DFT results

DFT-PBEsol gives a (100)-oriented surface of ZrMoSi [Pnma] (film 6.9 angstroms in thickness) a vacuum work function of 3.09 eV.

DFT-r2SCAN gives Au12Cu3Zn [P4/mmm] a density of states N(E) averaged over approximately E_F ± 0.4 eV of 0.282 states/eV per atom.

DFT-r2SCAN predicts that the neutral point defect Re_Si (6-fold site) in TaReSi [P31m] (calculated in a cell of 27 atoms) has a density of states N(E) averaged over approximately E_F ± 0.4 eV of 0.513 states/eV per atom.

r2SCAN+SOC gives the point defect Sb_Si (next to 3 Si, 5 Ta and 2 V) in Ta4V2Si5 [C2/c] (1-in-20 replacement) (remark: doubtful: it includes the strain energy of another functional's geometry) a substitution energy of 2.40 eV.

HSE12 gives a (110)-oriented surface of Ti4MoCo3 [P4/mmm] (film 4.3 angstroms in thickness) a vacuum work function of 4.30 eV.

DFT-r2SCAN predicts that V substituting for Ti in CaPd3Ti4O12 [Im-3] (1 in 8) has a calculated energy gap between occupied and unoccupied states of 0.000 eV.

DFT (LDA) gives CuO [P42/mmc] a density of states N(E) averaged over approximately E_F ± 0.4 eV of 0.563 states/eV per atom.

DFT-r2SCAN predicts that the point defect Pb_In (6-fold site) in MgSnIn4S8 [R3m] (1-in-8 replacement) has a density of states N(E) averaged over approximately E_F ± 0.4 eV of 0.137 states/eV per atom.

DFT-r2SCAN gives the point defect C_N (site 3 of 4) in Hf6ZrN7 [C2/m] (1-in-21 replacement) a cell length a of 5.559 Å, a unit-cell parameter b of 3.210 Å, a lattice parameter c of 18.46 Å, an average distance from the dopant site to its 6 nearest neighbors of 2.236 Å and a volume change per atom of 0.416 %.

DFT (LDA) gives Nb3In [Pm-3n] a density of states N(E) averaged over approximately E_F ± 0.4 eV of 1.354 states/eV per atom.

r2SCAN+rVV10 predicts that Sc2SeSTe [Cm] has a mass density of 4.405 g/cm^3, a ⟨d_NN⟩ of 2.679 Å, a cell length a of 19.23 Å, a unit-cell parameter b of 3.870 Å, a lattice parameter c of 6.703 Å and a cell angle beta (conventional cell) of 96.59 degrees.

DFT-PBEsol predicts that the (100) surface of Mo2RhNi [I4/mmm] (3.7 Å film) has a surface energy of 2.77 J/m^2.